Simulation summary

monoclinic hafnium(IV) oxide, point defect Mn_Hf, charge -2, spin 5/2, about C1 symmetry, nucleus: O with 2 Hf at 1.98 to 2.05 Å and 1 Mn at 2.11 Å, 2.11 Å from the atom with the most spin; PBEsol on HSE06 geometries (remark: the sign means little, as η is near 1); ¹⁷O quadrupole coupling constant 0.54 MHz
amorphous gallium zinc oxide with an atomic Ga:Zn ratio of 5:1, O atom (bonded to 1 Ga and 3 Zn; 2.28 Å from the defect) at interstitial H (charge +1; as a hydroxyl; nearest metals Ga at 2.5 Å, Ga at 2.5 Å, Zn at 2.5 Å, Zn at 2.5 Å and Ga at 2.6 Å); DFT-r2SCAN (remark: such values missed their lab check; a learned potential made the glass; includes a lasting rearrangement of the glass); NQCC C_Q for ¹⁷O -1.95 MHz; asymmetry parameter of the nuclear quadrupole interaction 0.77
a-InGaZnO4 (cooling rate 3 K/ps), O atom (bonded to 1 In and 2 Ga at 1.81 to 2.15 Å), quenched, defect-free, sample ID 5; r²SCAN with semicore states (remark: such values missed their lab check; a learned potential made the glass); NQCC C_Q for ¹⁷O 5.18 MHz
hydroxylated α-Al2O3(0001) (15.3 bridging OH/nm²), band of the O-H stretch of hydrogen-bonded OH bonded to two Al and Hf (the lower in wavenumber of 2 such; one mode per cell) at the reacting site after the step O-HfCl3* + H2O → O-HfCl2(OH)* + HCl (earlier: HfCl4 binds at O-H and loses Cl as HCl), cell area 1.4 nm²; DFT-PBEsol (remark: not checked against measurements; the product may have lower forms); IR intensity per cell from the dynamic dipole normal to the surface 5.7 km/mol
elemental silicon, O_i-C_i associate, charge +1, Cs symmetry, local vibrational mode: the 2nd highest of 4; HSE06 at r²SCAN's lattice; ω_harm (64-site cell, 1 k-point) 796 cm-1
one W atom on free-standing monolayer 1H-TaS2 with two S vacancies, one in each face and as close as they can be, where it lands; rev-vdW-DF2 (remark: the same calculation in r2SCAN+rVV10 missed its lab check); normal distance to the central plane of the 2D layer 1.45 Å
aqueous cleavage of the Ti-N bond of Ti(OH)3-NHTi(OH)3 (a cluster model of the oxidised surface of a nitride of Ti) by oxalic acid, 1 M etchant, 3 more waters treated explicitly, bond from the metal to the incoming group forms first; r²SCAN-D4/SMD//B3LYP-D4 (remark: this method missed its lab check; the change with temperature is unreliable; rough, as its top isn't a saddle; the metal has fewer neighbors than in many solids, so may react far more easily than its film; the metal may hold too few waters; ωB97M-V's barriers on metals are below measured ones; forms with a further bridge, which can be much lower, were left out); common logarithm of the transition-state theory (TST) rate per bond per second in 1 molar etchant at 80 °C 3.5
aluminium antimonide, point defect Ni_i; DD-RSH-CAM (remark: a lower state may be missing; spin-orbit coupling matters here, and is left out; less sure for a partly filled d or f shell; a charge may not be stable; this method missed its lab check); (+/0) donor level above the valence band 1.44 eV; donor ionization energy (+/0) 0.35 eV; acceptor ionization energy (0/-) 1.64 eV; (0/-) acceptor level below the conduction band 0.15 eV